DFT results

Within PET-MAD-S 1.6 (machine-learned potential), Cd2AsCl (R3m) is found to have a lowest optical phonon at the zone centre (negative if imaginary) of 35.30 cm⁻¹.
Within PBEsol, SnGeSi₆O₁₆ (C2) is found to have a bulk modulus of 13 GPa.
Al5GaP2As3Sb (Cm) was studied in LDA, where its electron effective mass equals 0.31 m_e.
Co4SiGe3 (R3) was studied in PW91, where its calculated gap between filled and empty levels equals 0.000 eV.
Within revPBE, the (11-20) surface of CuPt-ordered Ga2AsSb (R3m) (8.3 Å film) is found to have a calculated band gap of 0.89 eV. In experiments on bulk GaAs0.5Sb0.5 (alloy, F-43m), the band gap is 0.81 eV.
Within HSE06@PBE, the (10-10) surface of wurtzite AlP (P63mc) (16.7 Å film) is found to have a calculated smallest direct gap of 2.692 eV. Experiment gives bulk AlP (phase not stated) a smallest direct gap of 3.62 eV (77 K).
Within PBE, a neutral S monovacancy (V_S) (site 4 of 6) in ordered Hg₀.₅Zn₀.₅S (Cm) (36-atom cell, from the pure elements) is found to have a formation energy of 1.40 eV.
A two-dimensional (2D) nanosheet of BAs (boron monoarsenide) (P6₃/mmc) (1 layer) was studied in LDA, where its formation energy equals 0.49 eV/atom.